Calculated properties

Within PBE+D3(BJ), sulfur-site selenium (3-fold site) in rhombohedral antimony trisulfide (Sb2S3) [R-3m] (1 in 21) is found to have a substitution energy E_sub of 0.08 eV.
Within PET-OMat-S (machine-learned potential), molybdenum-site antimony in a sheet of molybdenum disulfide (MoS2) (1 in 12) is found to have a substitution energy E_sub of 5.10 eV.
Within PBEsol, nitrogen-site carbon in epsilon-tantalum nitride [P-62m] (1 in 18) is found to have a substitution energy E_sub of 1.60 eV.
Bromine-site iodine in CaCl2-type calcium bromide [Pnnm] (1 in 16) was studied in PBEsol, where its substitution energy E_sub equals 0.64 eV.
Within LDA, niobium-site titanium (site 4 of 6) in monoclinic Nb6AsP5 [Cm] (1 in 18) (remark: doubtful: it includes the strain energy of another functional's geometry) is found to have a substitution energy E_sub of -0.25 eV.
Within LDA, W substituting for Ti in C49 TiSi2 [Cmcm] (1 in 10) is found to have a substitution energy E_sub of 1.89 eV.
Within MACE-MPA-0 (machine-learned potential), nitrogen-site carbon (site 2 of 4) in monoclinic YScAl4N6 [Cm] (1 in 18) is found to have a substitution energy E_sub of 3.40 eV.
Indium-site lead in rhombohedral CuInSSe [R3m] (1 in 7) was studied in PBE, where its substitution energy E_sub equals 0.74 eV.
Se substituting for Cl (next to 1 Li) in Cs2LiInCl4 [P4mm] (1 in 16) was studied in PBE+D3 (remark: doubtful: it includes the strain energy of another functional's geometry), where its substitution energy E_sub equals 3.37 eV.
Within PBEsol, silver-site gold (site 1 of 4) in trigonal AgAl [P3m1] (1 in 16) (remark: doubtful) is found to have a substitution energy E_sub of -0.18 eV.
Within PBE, antimony-site phosphorus in zincblende aluminum antimonide (1 in 16) (remark: doubtful: it includes the strain energy of another functional's geometry) is found to have a substitution energy E_sub of -0.56 eV.
Cr substituting for V in C15 ZrV2 [Fd-3m] (1 in 16) was studied in RPBE (remark: doubtful: it includes the strain energy of another functional's geometry), where its substitution energy E_sub equals -0.22 eV.
Within PBEsol, In substituting for Al (11-fold site) in Sc3Ta3Al2N2 [Amm2] (1 in 6) is found to have a substitution energy E_sub of 0.08 eV.
Within SevenNet-l3i5 (machine-learned potential), selenium-site antimony in hexagonal TiSSe [P-6m2] (1 in 8) (remark: doubtful: it includes the strain energy of another functional's geometry) is found to have a substitution energy E_sub of 1.37 eV.
Within PBE, magnesium-site cadmium in C15b CaMgNi4 (1 in 4) (remark: doubtful: it includes the strain energy of another functional's geometry) is found to have a substitution energy E_sub of 0.20 eV.
Within MACE-MPA-0 (machine-learned potential), gallium-site cadmium in D019 Fe3Ga (1 in 6) is found to have a substitution energy E_sub of 1.78 eV.
Within PBE+rVV10L, silicon-site bismuth (next to 3 Co and 6 Ti) in trigonal TiCoSi [P31m] (1 in 9) (remark: doubtful: it includes the strain energy of another functional's geometry) is found to have a substitution energy E_sub of 2.96 eV.
Within PET-MAD-S 1.6 (machine-learned potential), tantalum-site niobium in hexagonal TaWS4 [P-6m2] (1 in 4) (remark: doubtful: it includes the strain energy of another functional's geometry) is found to have a substitution energy E_sub of 0.03 eV.
Aluminum-site mercury in hexagonal Ti4AlGeC2 [P-6m2] (under -1.2% of biaxial strain in the (0001) plane (on the ordered crystal's own axes), 1 in 4) was studied in PET-OMat-S (machine-learned potential), where its substitution energy E_sub equals 0.72 eV.
Titanium-site indium (site 1 of 2) in orthorhombic HfZrTi2Se8 [Pmm2] (1 in 4) was studied in SevenNet-0 (machine-learned potential) (remark: doubtful: it relaxed to a cell whose proportions differ from the given one's by over 8%), where its substitution energy E_sub equals 2.07 eV.
Zinc-site antimony in rhombohedral HgZnS2 [R3m] (1 in 7) was studied in PET-OMat-S (machine-learned potential), where its substitution energy E_sub equals 1.96 eV.
Within PBE, Bi substituting for Mg (site 1 of 2) in Mg2TiGeO6 [R3] (1 in 8) is found to have a substitution energy E_sub of 5.84 eV.
Within r²SCAN, nitrogen-site oxygen in hexagonal TaWN2 [P-6m2] (1 in 18) is found to have a substitution energy E_sub of -0.30 eV.
Within LDA, silicon-site antimony (site 1 of 2) in monoclinic Sn3GeSi2N8 [Pm] (1 in 4) (remark: doubtful) is found to have a substitution energy E_sub of 4.92 eV.
Within PBE, titanium-site silver in monoclinic TiSi2O6 [C2] (1 in 4) is found to have a substitution energy E_sub of 12.91 eV.
Within PET-OMat-S (machine-learned potential), gadolinium-site lanthanum in tetragonal GdBi2O4I [P4/mmm] (1 in 4) is found to have a substitution energy E_sub of 0.04 eV.
Within PBEsol, zinc-site gold in orthorhombic Mg3ZnO4 [Cmmm] (1 in 4) is found to have a substitution energy E_sub of 4.94 eV.
Within rev-vdW-DF2, oxygen-site fluorine (4-fold site) in monoclinic hafnium oxide (1 in 16) (remark: doubtful: it includes the strain energy of another functional's geometry) is found to have a substitution energy E_sub of 2.28 eV.
Bromine-site sulfur (site 2 of 2) in trigonal Li3Cl2Br [P3m1] (1 in 8) was studied in PBE, where its substitution energy E_sub equals 2.88 eV.
Within PET-MAD-S 1.6 (machine-learned potential), carbon-site nitrogen (next to 6 Ta) in monoclinic tetratantalum hafnium pentacarbide (HfTa4C5) [C2/m] (1 in 15) is found to have a substitution energy E_sub of -0.88 eV.
Nickel-site copper in rhombohedral Li4NiHg2Sn [R3m] (1 in 4) was studied in PBEsol, where its substitution energy E_sub equals -0.04 eV.
Within PBEsol, carbon-site sulfur in trigonal TiMo3C2N2 [P-3m1] (1 in 8) is found to have a substitution energy E_sub of -0.10 eV.